Computed values

| Compound | Space group | Method | Result |
|---|---|---|---|
| C$_6$N$_3$S$_2$F$_8$ | P$\bar{1}$, no. 2 | r2SCAN+rVV10 | electron mass (at 5° from b) 2.2 m_e; electron mass (at 7° from a) 6.0 m_e |
| La4Ni3Al16 | P4/mmm | r2SCAN | absorption of a small sphere in water (400 to 700 nm) 11 μm²/μm³; absorption of a small sphere in water (700 to 1350 nm) 4.1 μm²/μm³ |
| MgPt$_2$Ag | I4/mmm, no. 139 | r2SCAN | interband ε2 (3 eV) 10; interband ε2 (5 eV) 5.4 |
| Rh$_6$CuGa$_5$ | Cmmm, no. 65 | r2SCAN | colour CIELAB (L*) 76; colour CIELAB (a*) 0.00; colour CIELAB (b*) 0.00; colour CIELAB (C*) 0.00 |
| KCaMoF$_6$ | P$\bar{3}$1c, no. 163 | r2SCAN+U | mean electron effective mass 0.62 m_e |
| ScZr$_2$Ni$_3$ | P4/mmm, no. 123 | r2SCAN | formation energy -0.37 eV/atom |
| NbAgGa$_2$ | P4/mmm, no. 123 | r2SCAN | shear modulus 63.5 GPa; Young's modulus 165 GPa; Poisson ratio 0.30; density 8.74 g/cm³; hydrostatic bulk modulus 139 GPa; universal anisotropy index 0.19 |
| Zr2MoIn | P4/mmm | r2SCAN | resistivity times mean free path along worst axis 21.8 ×10⁻¹⁶ Ω m² |